GdScO3 (space group Pnma), (001) surface, ending in 2 O over O, from the bulk band edges by r2SCAN => ionization energy 6.01 eV